Au<sub>3</sub>Ag<sub>4</sub> (space group Immm) | TM (remark: doubtful: it includes the strain energy of another functional's geometry) | formation energy from the elements -0.05 eV per atom
W2MoSe6 (space group P-6m2), at 1.5 GPa | PET-OMat-S+D3(BJ) (machine-learned potential) | V/N 19.9 Å^3/atom